Simulation summary

thortveitite-type Cd2As2O7, (001) in-plane biaxial strain of +1.5%, no out-of-plane cell relaxation
functional: PBE
remark: doubtful: the differences between the cells may be largely numerical noise or rounding
hole effective mass mh* harmonically averaged over directions: 1.855 m0

PbZnTe2 (I4/mcm, no. 140)
functional: PET-MAD-S 1.6 (machine-learned potential)
E_f: -0.39 eV atom⁻¹

Fe7Ni (P-6m2, no. 187), -2% uniaxial strain parallel to [0001]
functional: PBEsol
lattice parameter a: 2.440 Å
c lattice constant: 15.22 Å
crystal density: 9.511 g/cm^3
mean nearest-neighbour distance: 2.354 Å
min. Fe–1NN distance: 2.336 Å
distance from Fe to its farthest first-shell neighbor: 2.440 Å

SnS2, free-standing 2D crystal
functional: HSE06
CBM depth below vacuum: 5.30 eV

LaScTe3 (P3m1, no. 156), same cell size and shape as LaAlTe3
functional: GW (G0W0 from PBE)
calculated smallest direct gap: 2.012 eV

Pb2CoZnSe4 (P4/mmm, no. 123)
functional: PBE+U
density of states within about 0.2 eV of the Fermi energy: 0.170 states/eV per atom
spin polarization near the Fermi level: 2.44 %

CsW2S6 (Fd-3m, no. 227)
functional: PBE
cell volume per atom: 27.9 A^3/atom

hcp Cu, (10-10) biaxial strain, ε = +1.5%
functional: MEAM (force field)
E_strained − E_unstrained: 3.621 meV/atom
average of the two in-plane principal stresses (tension taken as positive): 3.209 GPa

ZrTi4Nb3N8 (R3m, no. 160), P = 5 GPa
functional: LDA
density of states within about 0.4 eV of the Fermi energy: 0.386 states/eV per atom

ordered Mg0.5Zn0.5Se (P3m1, no. 156)
functional: MACE-MPA-0 (machine-learned potential)
lowest optical-branch frequency at the BZ center (negative for an imaginary mode): 31.07 1/cm

wurtzite GaAs (P63mc, no. 186), (10-10) biaxial strain, ε = +1%
functional: GFN1-xTB (tight binding)
lowest optical-branch frequency at the BZ center (negative for an imaginary mode): 48.43 1/cm

ordered Cs0.5Na0.5F (P4/mmm, no. 123)
functional: PET-MAD-S 1.6 (machine-learned potential)
remark: without LO-TO splitting
top zone-centre optical mode: 273 1/cm

Zn3STe2 (C222), -2.4% biaxial strain in the (001) plane
functional: PBEsol
lattice parameter a: 5.693 Å
cell length b: 17.02 Å
c lattice constant: 5.977 Å
crystal density: 5.545 g/cm^3
mean nearest-neighbour distance: 2.430 Å
min. Zn–1NN distance: 2.352 Å

MnZrO3 (R-3), +1.6% uniaxial strain along [1-100]
functional: PET-OMat-S (machine-learned potential)
E_strained − E_unstrained: 1.605 meV/atom
uniaxial stress (+ tensile, − compressive): 2.551 GPa

Ni6BSi2 (P-62m, no. 189), -1.6% uniaxial strain parallel to [0001]
functional: PBEsol
density of states within about 0.2 eV of the Fermi energy: 0.441 states/eV per atom
E_strained − E_unstrained: 0.764 meV/atom
uniaxial stress (+ tensile, − compressive): -1.511 GPa

Mg3SSeTe (P3m1)
functional: PBE
static relative permittivity: 7.6